DFT results

SbSeCl (C2/m), +2% biaxial strain parallel to (100) | HSE06+D3 | calculated smallest direct gap 1.967 eV
ilmenite LiNbO₃, shear strain of +4.5% between the [1-100] and [11-20] directions | SCAN | calculated smallest direct gap 4.272 eV; vs experiment: unstrained LiNbO3 (R3c): smallest direct gap = 4.3 eV (single crystal, 298 K, direct transition)